DFT results

1. NaTaN2 in R-3m: r2SCAN shear modulus 107 GPa, Young's modulus 258 GPa
2. Zn$_2$Sb$_6$Te$_4$Se$_5$S$_2$ in P$\bar{3}$m1: r²SCAN+rVV10 shear modulus 20 GPa, Young's modulus 50 GPa